Computed values

low-density non-crystalline InGaZnO4 (mass density 4.75 g/cm³), Zn atom (neighbours O at 1.86, 1.88 and 1.91 Å; nearest metal Ga at 3.06 Å; 4.64 Å from the defect) at an O vacancy with two H 3.0 Å away (charge +1; as H2; the missing O was bonded to 1 Ga and 2 Zn; the metals nearest to the vacant site are Ga at 1.8 Å, Zn at 2.6 Å, Zn at 2.8 Å, In at 3.1 Å and Ga at 3.7 Å) by LAK on r²SCAN geometries (remark: not checked against measurements; a learned potential made the glass; the structure isn't a minimum in HSE06; the isotropic part lacks core polarization; this form is never the stable one in HSE06) → ⁶⁷Zn isotropic hf coupling 18.3 MHz, ⁶⁷Zn hyperfine tensor eigenvalue closest to zero 17.4 MHz, principal value of A(⁶⁷Zn) with the second-largest magnitude 18.1 MHz, ⁶⁷Zn hyperfine coupling Azz (largest-magnitude principal value) 19.5 MHz
amorphous gallium zinc oxide with an atomic Ga:Zn ratio of 1:5, Zn atom (neighbours O at 1.95, 2.01, 2.03 and 2.15 Å; nearest metal Zn at 2.73 Å; 5.11 Å from the defect) at an O vacancy holding one H (charge 0; as H on metal; the missing O was bonded to 2 Ga and 1 Zn; nearest metals Ga at 1.7 Å, Zn at 2.0 Å, Ga at 2.9 Å, Zn at 3.0 Å and Zn at 3.3 Å) by DFT-r2SCAN (remark: not checked against measurements; a learned potential made the glass; it may ionize in a larger cell; the isotropic part lacks core polarization; this form is never the stable one in HSE06) → ⁶⁷Zn isotropic hf coupling 16.7 MHz, ⁶⁷Zn hyperfine tensor eigenvalue closest to zero 16.3 MHz, principal value of A(⁶⁷Zn) with the second-largest magnitude 16.4 MHz, ⁶⁷Zn hyperfine coupling Azz (largest-magnitude principal value) 17.4 MHz